Simulation summary

1. Au₃Pd₃Mg₂ (No. 11), 2 + 2 superlattice: PET-OMat-S (machine-learned potential) V/N 16.7 Å³/atom
2. MgYCuAsP (P3m1), 2 + 2 superlattice: r2SCAN density 4.770 g cm⁻³, average nearest-neighbour interatomic distance 2.563 angstrom, a 4.090 angstrom, length of lattice vector c 13.59 angstrom, mean separation ⟨d⟩ between phosphorus and its 7 closest neighbors 2.661 angstrom, mean separation ⟨d⟩ between arsenic and its 7 closest neighbors 2.718 angstrom
3. SrH2S2, sheet, two layers, turned 180°, H over S: LDA interlayer binding energy of the bilayer 0.180 J/m2
4. NiCu (No. 164), 4 + 4 superlattice: PBEsol+DMFT largest lasting magnetic moment of any d shell in the paramagnetic regime 0.324 μB, largest equal-time local magnetic moment of any d shell 1.034 μB, quasiparticle mass enhancement 2.172